Simulation summary

TaRhAl₂ [No. 123], tungsten substitutional on tantalum, sublattice concentration 1/8 by r2SCAN -> lattice parameter a 2.919 angstrom, c-axis lattice parameter 6.925 angstrom, mean dopant–neighbour distance over the 12 closest atoms 2.857 angstrom, relative variation of the volume per atom -0.566 %
PdGeSe4 [P2/m], sheet, 2 layers by r2SCAN+D3(BJ) -> ionization energy 5.78 eV
In₄AlP₄Sb [No. 8] by r2SCAN -> lattice parameter a 7.279 angstrom, b-axis lattice constant 4.197 angstrom, c-axis lattice parameter 17.43 angstrom, mass density 4.611 g cm⁻³, average nearest-neighbor distance 2.530 angstrom, lattice parameter β (conventional cell) 98.03 °
(101̄0) SrIn₅ surface [No. 191], 13.4 Å thick film by r2SCAN+rVV10 -> density of electronic states g(E) within roughly 0.2 eV on either side of the Fermi level 0.589 states/eV per atom
W₄Mo₃CrC₈ [No. 38], neutral vacancy on the molybdenum sublattice (site 3 of 3), simulation box of 32 atoms by r2SCAN -> density of electronic states g(E) within roughly 0.4 eV on either side of the Fermi level 0.285 states/eV per atom
HfNi2ZnAl4 [I4/mmm], Ti substituting for Hf, 1 in 4 by GAM -> density of electronic states g(E) within roughly 0.4 eV on either side of the Fermi level 0.391 states/eV per atom
Ru₄FeAl₅ [No. 123] by MACE-MPA-0 (machine-learned potential) (remark: without LO-TO splitting) -> highest phonon wavenumber at q = 0 (without LO–TO splitting) 316 cm^-1
Sr₂GeAsSb [No. 2], gold substitutional on germanium, sublattice concentration 1/6 by PBEsol -> lattice parameter a 4.422 angstrom, b-axis lattice constant 7.376 angstrom, c-axis lattice parameter 9.749 angstrom, mean distance between the dopant and the closest atom 2.491 angstrom, relative variation of the volume per atom -0.517 %
lacunar spinel V4GeSe8 [F-43m], (001) surface, 15.1 Å film by r2SCAN -> vacuum work function 4.71 eV
Zr3ZnIn2 [P4/mmm], neutral Zn vacancy, 24-atom cell, from the pure elements by PBEsol -> defect formation energy 2.11 eV
Sc₄MnCrCo₆ [No. 12] by PBEsol -> atomic volume 13.3 Å³ per atom
TaCoTe₅ [No. 63] by PBEsol (remark: doubtful: it includes the strain energy of another functional's geometry) -> heat of formation -0.18 eV atom⁻¹
Mg6La2Si3 [P31m], neutral Si-on-Mg antisite (7-fold site), 66-atom cell, from the pure elements by PBEsol -> defect formation energy 0.77 eV
(100) Ta₅Mo₄ surface [No. 139], 9.6 Å thick film by r2SCAN -> calculated bandgap energy 0.00 eV
(100) CaRuNiGa₂ surface [No. 119], 8.3 Å thick film by HSE06 -> calculated bandgap energy 0.00 eV
Hf5SSe9 [Cm], sheet, 2 layers by rev-vdW-DF2 (remark: doubtful) -> m_e* 0.35 m_0